Computed values

| compound | system | theory | remark | total energy referenced to 0.667 NaCl-type MgO plus 0.333 wurtzite-type ZnO [meV per formula unit] |
|---|---|---|---|---|
| coherent, periodic multilayer of rock-salt-type MgO and ZnO with layers parallel to (111) | period of 2 + 1 cation planes, relaxed to zero stress | r²SCAN+rVV10 | not checked against measurements | 50.0 |